Task: estimate the r2SCAN+rVV10 result for triclinic BaBr$_4$ (P$\bar{1}$).
Answer: computed band gap 2.12 eV

Task: estimate the r2SCAN shifted to the HSE06 gap result for rhombohedral Ra$_3$Sc$_4$O$_9$ (R$\bar{3}$m).
Answer: n$_o$(589 nm) 2.04 and refractive index at 589 nm for light polarized along c 2.12

Q: What does r2SCAN meta-GGA give for tetragonal SrIrAuGa$_2$ (P4/nmm)?
A: The average Bader volume per Sr atom is 18.0 Å3, the average Bader volume per Ir atom is 27.4 Å3, the average Bader volume per Au atom is 24.9 Å3 and the average Bader volume per Ga atom is 15.5 Å3.

Q: What does HSE06 hybrid DFT give for monoclinic PtO$_2$(O$_2$) (C2/m)?
A: The computed smallest direct gap is 3.46 eV and the computed E$_g$ (with SOC) is 3.43 eV.